Calculated properties

According to r²SCAN, TiV2Sn intermetallic (P4_2/mmc) has a Vzz(Ti) of 1.52 ×10²¹ V/m², a Ti quadrupolar asymmetry parameter ηQ of 0.27, a magnitude of e²qQ/h at the Ti site of 9.08 MHz, a highest Ti NQR frequency of 1.93 MHz, a Vzz(V) of -2.23 ×10²¹ V/m² and a V quadrupolar asymmetry parameter ηQ of 0.35.